Compound	Case	Functional	Kinetic energy of H along the surface normal at t = 2.14 fs [eV]	Kinetic energy of H along the surface normal at t = 4.97 fs [eV]	Kinetic energy of H along the surface normal at t = 9.25 fs [eV]	Kinetic energy of H along the surface normal at t = 15.4 fs [eV]
HF-modified Si(100) (3.4 HF nm⁻² added to the bare p(2×2) buckled-dimer surface)	recoil ejection of H from the surface, kick along the outward normal to the H atom, which has 1 H-Si bond to the surface and lies 0.08 Å below the highest atom, 1.18 nm² cell at 0 K, one trajectory after a recoil of 3.698 eV	r2SCAN molecular dynamics	2.58	1.14	0.49	0.23